Calculated properties

Formula  Space group  System  Theory  Remark  E_f [eV per atom]  measured
Ca3 Pd4 Sn2  C2/m, #12  -  r²SCAN+SOC  doubtful: it includes the strain energy of another functional's geometry  -0.77  -
Ca3Zn  Pnma  -  PBEsol  -  -0.10  -
Ba3 Ca1 O6 Pd2  C2, #5  -  PBEsol  -  -2.10  -
Au2 Ba1 Sn1  P6_3/mmc, #194  -  HSE06  -  -0.57  -
Co3 Cu4  Imm2, #44  -  PBEsol  -  0.13  -
Ca2 Ga1 Pd6  C2/m, #12  -  PET-MAD-S 1.6 (machine-learned potential)  -  -0.67  -
Hf4 Ir1 Mn3  Pmmm, #47  -  PBEsol  -  -0.38  -
K2NiF4-type Sr2RuO4  -  -  PBEsol  -  -2.20  -
As4S3Te3  Cm  -  rev-vdW-DF2  -  -0.08  -
YAl2In3Te6  C2/m  -  PBEsol  -  -0.46  -
Cu1 Mo1 O4  Cmcm, #63  -  PBEsol  -  -1.44  Cu1 Mo1 O4 (P-1): formation enthalpy -225 kcal/mol, or -1.63 eV/atom (298 K)
Mo1 Re1 S4  Pm, #6  ultrathin sheet, 1L  rVV10  -  -0.61  -
Al2 Ge1 Se1  I-42d, #122  -  SOGGA  doubtful: it includes the strain energy of another functional's geometry  -0.24  -
BaSbAsP  C2  -  vdW-DF3-opt2  -  -0.63  -
Hg1 Mg1 S2  Pmc2_1, #26  -  r²SCAN  -  -0.92  -
Mg5 S3 Te2  Immm, #71  -  r²SCAN  -  -1.34  -
Ag1 Bi1 O1 Se1  P4/nmm, #129  -  PBEsol  -  -0.67  -
Hf2Zr2TiSe10  Cm  sheet, 1 layer  optPBE-vdW  doubtful: it includes the strain energy of another functional's geometry  -1.24  -
Ce4 Cu4 O4 S3 Te1  I4mm, #107  -  SOGGA  doubtful: it includes the strain energy of another functional's geometry  -1.90  -
Cd2 Hg1 S2 Se1  Cmc2_1, #36  -  r²SCAN  -  -0.62  -
As1 O8 Sb1 Sc2  P-1, #2  -  AM05  doubtful: it includes the strain energy of another functional's geometry  -2.18  -
Hf3 Ir4 Sb4 Zr1  P-42m, #111  -  PET-OMat-S (machine-learned potential)  -  -0.68  -
Au2 Cu3  Immm, #71  -  MACE-MPA-0 (machine-learned potential)  -  -0.01  -
Al4 Sc3 Y1  Im-3m, #229  -  HSE06  -  -0.47  -
Ni1 Se1  R-3m, #166  ultrathin sheet, 1L  HSE06+D3(BJ)  doubtful: it includes the strain energy of another functional's geometry  -0.03  -
Cu1 Ta1 Ti1  P4/nmm, #129  -  r²SCAN  -  -0.07  -
CoRuPt2Ni3  Imm2  -  PBEsol  -  0.02  -
Au2 Cu1 Sn4  C2/m, #12  -  r²SCAN+D3(BJ)-ATM  doubtful: it includes the strain energy of another functional's geometry  -0.08  -
Ag1 Au1 Ca1 Pd1  I-4m2, #119  -  PET-OMat-S (machine-learned potential)  -  -0.49  -
Bi5SbTe4S5  Cm  -  MACE-MPA-0+D3(BJ) (machine-learned potential)  -  -0.34  -
Ge1 Pd1 Ti1  P-62m, #189  -  LAK  doubtful: it includes the strain energy of another functional's geometry  -0.58  -
MgYCo3Cu  R3m  -  SevenNet-l3i5 (machine-learned potential)  -  -0.17  -